According to transition-state theory on r2SCAN+rVV10 (no better than guessing on published processes), the initial uptake of methoxo(methyl)bis(methylcyclopentadienyl)hafnium after the inhibitor trimethoxy(propyl)silane (100 Pa; a full layer wherever it stays) on pair of bare Cu(111) and, as its reference, amorphous HfO2 with 6.7 OH/nm² (10 Pa precursor partial pressure) (remark: this method missed its lab check on sticking probabilities; first steps on ideal surfaces, not a film's selectivity; one patch of a glass that a learned potential made; the limits are for a further step that takes 1 s or no time; this approach missed its lab check on selectivity) has a lower limit of log10 of the uptake rate on Cu(111) over that on HfO2 (150 °C) of 32.9 and a upper limit of log10 of the uptake rate on Cu(111) over that on HfO2 (150 °C) of 38.1.